* the gas-phase reaction Pt(MeCp)(CH3)3 → Pt(MeCp)(CH2)(CH3) + CH4: r2SCAN-D4//PBE0-D3(BJ) (remark: not checked against measurements) molar enthalpy of reaction at 298 K 82.7 kJ/mol
* gas-phase electron-impact dissociative ionization CuHCl + e⁻ → H⁺ + CuCl + 2e⁻: ωB97M-V//ωB97X-D3(BJ) (remark: not checked against measurements) 0 K thermochemical threshold energy 14.92 eV
* Zn/Zr co-substituted wurtzite Al₀.₇₅Sc₀.₂₅N with cation-site fractions of 4.17% Zn and 4.17% Zr, zero external stress, random alloy modelled by one Al₃₂Sc₁₂Zr₂Zn₂N₄₈ SQS: DFT-PBEsol (remark: the same calculation in r2SCAN+rVV10 missed its lab check) ε_∞,⊥ 5.48, extraordinary component of the high-frequency dielectric tensor, E ∥ c 5.79
* the gas-phase dissociation TaCl4Br⁺ → TaCl3Br + Cl⁺: ωB97M-V//ωB97X-D3(BJ) (remark: not checked against measurements) ΔE of dissociation at 0 K 6.69 eV
* CO-covered Al-terminated θ-CuAl₂(001), slab cell with a surface area of 1.46 nm²: rev-vdW-DF2 (remark: the surface itself rearranges; at best metastable in rev-vdW-DF2; lies above a mixture of thinner and denser layers in rev-vdW-DF2) φ (coverage 8.2 nm⁻²) 4.26 eV, φ (coverage 13.7 nm⁻²) 5.04 eV
* H interstitial close to the Si(001)/HfO₂ interface, 0.6 Å into the Si from interface 1, the upper (001) face of Si against HfO2, bonded to 1 O at charge +1, bonded to 1 Hf + 1 Si at charge -1: DFT-r2SCAN (remark: one site in one model; a metastable level in HSE06; the same calculation in HSE06 missed its lab check) (0/-1) charge transition level above the Si VBM 0.24 eV
* Al₀.₆₇Sc₀.₃₃N in the flat-layer P6_3/mmc-type hexagonal structure (planarity imposed), 2.08% of cation sites occupied by B, zero external stress, random alloy modelled by one Al₃₁Sc₁₆BN₄₈ SQS: r2SCAN+rVV10 (remark: not checked against measurements) energy relative to the wurtzite phase 90.2 meV per formula unit
* c-Si, complex formed by a C substitutional and a lattice vacancy, at the global minimum of its migration energy profile: DFT-HSE06 (remark: a rival form or path lies close; the same calculation in r2SCAN missed its lab check) P_min (q = -1, E_F at VBM), lowest principal value of the elastic dipole tensor P_ij (P > 0 for expansion) -36.2 eV, P_2 (principal elastic dipole components ordered P_1 ≤ P_2 ≤ P_3, positive = expansive), q = -1, E_F = E_VBM -18.9 eV, largest principal value of the elastic dipole tensor in charge state -1 with the Fermi level at the VBM (positive for lattice expansion) -4.7 eV
* gaseous CoOCl2⁻, quintet, anion of: dichlorooxocobalt: ωB97X-D3(BJ) charge on the Co atom from Hirshfeld population analysis (HPA) 0.26 e, charge on the O atom from Hirshfeld population analysis (HPA) -0.43 e, Hirshfeld atomic charge of each Cl -0.42 e, Hirshfeld spin population on the Co atom 2.81, Hirshfeld spin population on the O atom 0.93, integrated spin density on each Cl atom (Hirshfeld partitioning) 0.13
* Co substitutional at the S site of freestanding single-layer 2H-WS₂: r2SCAN+rVV10 (remark: not checked against measurements) formation energy when neutral (from hcp Co and α-S) 4.30 eV
* CoSi in #198, freestanding (100) thin film (t = 0.66 nm), thickness: 12 atomic layers, both terminations: Co/Si, cut 0.87 Å above the next Co/Si layer, top-face adsorbate: O (ordered, 5.2 atoms/nm²), T: 300 K, current: in-plane <100> axis of higher conductance: RPBE on rescaled r2SCAN geometries (remark: not checked against measurements) ballistic conductance per unit width 1.63 G₀/nm, Sharvin conductance per unit area 0.189 ×10¹⁵ S/m², bulk-normalized ballistic conductance per area 2.50, conductivity relative to bulk at the same constant relaxation time 2.51, relative contribution of the majority spin channel to the total ballistic conductance 81 %
* [Sn(OH)₂(H₂O)₄]2+ = [Sn(OH)₃(H₂O)₃]+ + H+ (aqueous): r2SCAN-D4/SMD//B3LYP-D4 with no outer waters and a literature proton hydration energy (remark: the same calculation in ωB97M-V/SMD missed its lab check; the method's mean absolute error on like measurements is 4.0 log units) negative base-10 logarithm of the acid dissociation constant at 25 °C -5.8
* a-HfO₂ (6.7 OH/nm²) with 0.8 HF/nm² adsorbed, reaction HF(g) → HF(surface, split or whole), 1.20 nm² slab cell: RPBE//r2SCAN+rVV10 (remark: not checked against measurements; a rebuilt layer, which a real surface needn't reach; one patch of a glass that a learned potential made) cumulative average reaction energy up to this coverage, starting from zero -1.16 eV
* the reaction Al(CH3CH(CH3)O)Cl2* → AlCl2* + CH3CH(CH3)O* on Al-terminated γ-TiAl(110): rev-vdW-DF2 Al–O distance in the transition state, breaking bond 2.59 Å, absolute value of the transition-state imaginary frequency, frozen slab 208 1/cm, net Bader charge of the adsorbate at the transition state -1.61 e, zero-point vibrational energy correction to the forward reaction barrier -0.04 eV
* aqueous-phase conversion of [Al(H₂O)₆]³⁺ to [Al(HCO₃)(OH)(H₂O)₄]⁺ by uptake of CO₃²⁻ and loss of H₂O, ligand, in any protonation state: carbonate: DLPNO-CCSD(T)/CBS//B3LYP-D4 plus ωB97M-V/SMD solvation with no outer waters (remark: the same calculation in ωB97M-V/SMD missed its lab check; the method's mean absolute error on like measurements is 9.5 log units) binding constant expressed as log10 K at 25 °C 30.6
* pair of neutral Co and Cu atoms in vacuum, lowest state found, E(AB) − E(A) − E(B): scalar-relativistic Hartree-Fock (remark: not checked against measurements) two-body interaction energy at 1.2 Å separation 35.08 eV, two-body interaction energy at 1.3 Å separation 23.20 eV, two-body interaction energy at 1.4 Å separation 15.50 eV, two-body interaction energy at 1.5 Å separation 10.40 eV, two-body interaction energy at 1.6 Å separation 7.023 eV, two-body interaction energy at 1.8 Å separation 3.175 eV
* TaF₃Cl → TaF₂Cl + F (gas phase): B2GP-PLYP-D3(BJ)//ωB97X-D3(BJ) (remark: not checked against measurements) ΔE_diss(0 K) 5.76 eV
* chlorine-functionalized SiO₂(101) in the α-cristobalite phase with 4.9 Cl per nm², Mo(CO)6 adsorbed, in-plane cell area 1.63 nm²: transition-state theory on r2SCAN+rVV10 (remark: not checked against measurements) log10[k_des,mol (s⁻¹)] at 150 °C 12.5
* ZrGa2 in Cmmm, r2SCAN structure, axes a < c < b: HSE06 + Boltzmann transport with a constant relaxation time (remark: the same calculation in r2SCAN missed its lab check on Hall coefficients for a constant mean free path; a component's sign depends on the scattering that is assumed) ordinary R_H at 295 K (H ∥ a, low-field limit, negative if electron-like) -3.20 ×10⁻¹⁰ m³/C, ordinary low-field Hall coefficient R_H for B ∥ b at 295 K (negative for electrons) 2.56 ×10⁻¹⁰ m³/C, ordinary Hall resistivity per unit field ρ_H/B at 295 K for weak B along c (negative for electron-like conduction) 2.70 ×10⁻¹⁰ m³/C, direction-averaged ordinary low-field Hall coefficient R_H at 295 K (negative for electrons) 0.685 ×10⁻¹⁰ m³/C
* polar o-Hf₀.₅Zr₀.₅O₂ with 6.25% of the cations replaced by Lu and 1.56% of the O sites left vacant as compensation, (111) film, +2% epitaxial strain, one Hf₁₅Zr₁₅Lu₂O₆₃ SQS supercell: r2SCAN+rVV10 (remark: not checked against measurements) computed band gap (counting any defect levels) 3.84 eV
* gaseous SiOCl2, name: dichlorooxosilicon: ωB97M-V//ωB97X-D3(BJ) O 2p AO contribution to the ionized MO (vertical ionization) 82 %, Cl 3p AO contribution to the ionized MO (vertical ionization) 12 %, hole-orbital RMS radius (vertical ionisation) 1.4 Å
* the gas-phase dissociative electron attachment e⁻ + ReO2Br → ReOBr⁻ + O: B2GP-PLYP-D3(BJ)//ωB97X-D3(BJ) (remark: not checked against measurements) 0 K thermochemical threshold energy 4.91 eV
* zinc-blende BP in F-43m, Cu on B's site: DFT-r2SCAN r_min(Cu–P), charge state q = 0 2.10 Å, Δr(Cu) from the lattice site, q = 0 0.07 Å, r_min(Cu–P), charge state q = -1 2.10 Å, Δr(Cu) from the lattice site, q = -1 0.08 Å
* the gas-phase reaction SiF3(Me-amd) → SiF3 + Me-amd, Me-amd: N,N'-dimethylacetamidinato: PBE0-D3(BJ) shortest Si-N bond to the ligand that leaves, measured in the reactant before dissociation 1.788 Å, longest Si-N(leaving ligand) distance in the reactant geometry 1.984 Å, summed Wiberg-Mayer bond order to the departing ligand 1.05, Q_Bader(L), L = leaving ligand, reactant geometry -0.71 e, electronic dissociation energy to unrelaxed fragments 538 kJ/mol